With GW (G0W0@PBEsol), we obtain for ScAs3Se6 in #160 a calculated bandgap of 0.9 eV.
Calculations on Y2TiNiCu2Al3 in Amm2 with SevenNet-l3i5 (machine-learned potential) yield a GH of 32.70 GPa, an aggregate Young's modulus Y (VRH) of 87.75 GPa, a Poisson's ratio (Hill) of 0.342, a polycrystalline longitudinal elastic wave velocity vl of 5.105 km/s, a vt (polycrystal) of 2.504 km/s and a Debye temperature (elastic) of 323.0 K.